Task: estimate the r²SCAN+U and HSE06 result for La₂CuFeO₆ (space group R3̄).
Answer: highest polar longitudinal frequency 637 cm-1

Task: estimate the r2SCAN result for La₂AgInS₅ (space group Cmc2₁).
Answer: highest polar longitudinal frequency 342 cm-1

Task: estimate the r²SCAN+U and HSE06 result for Zn2VO4 (space group Imma).
Answer: highest polar longitudinal frequency 786 cm-1

Task: estimate the r²SCAN and r²SCAN+rVV10 result for Bi2Sn2S5 (space group P-3m1).
Answer: highest polar longitudinal frequency 254 cm-1

Task: estimate the r²SCAN and r²SCAN+rVV10 result for Al2Te5 (space group Cmc21).
Answer: highest polar longitudinal frequency 385 cm-1

Task: estimate the r²SCAN and r²SCAN+rVV10 result for C₄H₄AgF₄N₂NbO (space group Cmce).
Answer: highest polar longitudinal frequency 3235 cm-1

Q: What does r2SCAN give for Ca₂Zr₇O₁₆ (space group R3̄)?
A: The highest polar longitudinal frequency is 746 cm-1.

Task: estimate the r²SCAN and r²SCAN+rVV10 result for In2S3 (space group Cmc21).
Answer: highest polar longitudinal frequency 381 cm-1

Task: estimate the r²SCAN and r²SCAN+rVV10 result for Cs₂ThCl₆ (space group P3̄m1).
Answer: highest polar longitudinal frequency 298 cm-1

Task: estimate the r2SCAN result for Ba₃Bi₂(PO₄)₄ (space group C2/c).
Answer: highest polar longitudinal frequency 1183 cm-1

Q: What does r²SCAN+U and HSE06 give for TiV3O9 (space group Cc)?
A: The highest polar longitudinal frequency is 1018 cm-1.

Q: What does r2SCAN give for lanthanum hafnium oxide (La₂Hf₂O₇) (space group P2₁)?
A: The highest polar longitudinal frequency is 782 cm-1.

Q: What does r2SCAN give for Na₃RhH₆ (space group Pnma)?
A: The highest polar longitudinal frequency is 2006 cm-1.

Task: estimate the r²SCAN and HSE06 result for alpha-gadolinium molybdate.
Answer: highest polar longitudinal frequency 963 cm-1

Q: What does r²SCAN and r²SCAN+rVV10 give for Ba₂MgP₂ (space group Ibam)?
A: The highest polar longitudinal frequency is 343 cm-1.

Task: estimate the r²SCAN and r²SCAN+rVV10 result for dithallium pentasulfide (Tl₂S₅) (space group P2₁2₁2₁).
Answer: highest polar longitudinal frequency 491 cm-1

Q: What does r2SCAN give for lanthanum fluoroselenide (LaSeF) (space group P6₃/mmc)?
A: The highest polar longitudinal frequency is 365 cm-1.

Task: estimate the r²SCAN and r²SCAN+rVV10 result for BaSr3Te4 (space group Pm-3m).
Answer: highest polar longitudinal frequency 160 cm-1

Q: What does r2SCAN give for SrGa2As2O7 (space group R32)?
A: The highest polar longitudinal frequency is 985 cm-1.

Q: What does r2SCAN give for Ca₂MgCrN₄ (space group Pmn2₁)?
A: The highest polar longitudinal frequency is 936 cm-1.

Task: estimate the r2SCAN result for Pb3Zn3(TeO6)(PO4)2 (space group P321).
Answer: highest polar longitudinal frequency 1101 cm-1

Task: estimate the r²SCAN and r²SCAN+rVV10 result for C2H6KN4O4P (space group Fdd2).
Answer: highest polar longitudinal frequency 3572 cm-1

Q: What does r2SCAN give for Sr2Pt3O8 (space group R-3m)?
A: The highest polar longitudinal frequency is 658 cm-1.

Task: estimate the r2SCAN result for CoZr₆Cl₁₅ (space group Im3̄m).
Answer: highest polar longitudinal frequency 345 cm-1

Task: estimate the r²SCAN and r²SCAN+rVV10 result for CaYCuTe₂Se (space group Cmcm).
Answer: highest polar longitudinal frequency 215 cm-1

Task: estimate the r2SCAN result for calcite-type gallium orthoborate.
Answer: highest polar longitudinal frequency 1421 cm-1

Q: What does r2SCAN give for Rb2SnO2 (space group P212121)?
A: The highest polar longitudinal frequency is 624 cm-1.

Task: estimate the r2SCAN result for Bi₆TiV₂O₁₆ (space group C2).
Answer: highest polar longitudinal frequency 939 cm-1

Q: What does r²SCAN+U and HSE06 give for Rb₂Co(SO₄)₂·6H₂O (space group P2₁/c)?
A: The highest polar longitudinal frequency is 3510 cm-1.

Q: What does r²SCAN and r²SCAN+rVV10 give for AuSbSe (space group C2/c)?
A: The highest polar longitudinal frequency is 201 cm-1.

Q: What does r²SCAN and r²SCAN+rVV10 give for As2Se5 (space group Fdd2)?
A: The highest polar longitudinal frequency is 301 cm-1.

Task: estimate the r²SCAN and r²SCAN+rVV10 result for AuPS₂ (space group Pm).
Answer: highest polar longitudinal frequency 613 cm-1